{"compound": "TaIn3O7", "space_group": "P-1", "method": "HSE06", "magnetic moment [μ_B/atom]": 0.00}
{"compound": "InGd3O", "space_group": "Pm-3m", "method": "r2SCAN", "magnetic moment [μ_B/atom]": 0.00}